With PET-OMat-S (machine-learned potential), we obtain for zinc-blende BiTl(110) surface (19.4 Å film) (remark: doubtful: the cells may differ in a second way, such as a distortion that only some of them made, so their differences needn't come from the stated change) a surface energy per unit area of 0.18 J m-2.

Calculations on AgCo(11-20) surface (No. 166) (6.8 Å film) with EAM (force field) yield a surface energy per unit area of 1.33 J m-2.

With DFT (PBE), we obtain for monoclinic HfO2(010) surface (No. 14) (10.4 Å film) a calculated bandgap of 1.71 eV. Experiment gives bulk HfO2 (monoclinic, P21/c) a band gap of 6.0 eV (approximate).

With PBE+D3(BJ), we obtain for a two-dimensional structure of ordered GaTe0.5Se0.5 (No. 186) (3 layers) a mean nearest-neighbour distance of 2.518 Å, a height difference Δz between the highest and lowest atoms of 21.25 Å and an avg. interlayer spacing of 8.168 Å.

Calculations on a two-dimensional structure of beta-ZrNCl (2 layers) with DFT (LDA) yield an effective mass of electrons of 0.58 m₀.

With DFT (PBE), we obtain for a V_Sb^0 center (next to 2 Al and 2 In) in AlGaIn2Sb4 (No. 25) (32-atom cell, from the pure elements) an E_form of 2.58 eV.

Calculations on ZnCdPF(11-20) surface (No. 187) (8.1 Å film) with DFT (PBEsol) yield an ionization potential of 5.01 eV.

With PBE0@PBE, we obtain for a two-dimensional structure of ordered As2S1.5Se1.5 (No. 8) (3 layers) (remark: doubtful) an ionization potential of 5.54 eV.